monoclinic zinc molybdate (010) surface; the study of adsorption in HSE06+D4 (starting from r2SCAN's structures); adsorption energy of CO by HSE06+D4: -0.35 eV
cesium nickel ferrocyanide (110) surface [Fm-3m]; the study of adsorption in HSE06+D4 (starting from r2SCAN+rVV10's structures); adsorption energy of CO by HSE06+D4: -0.21 eV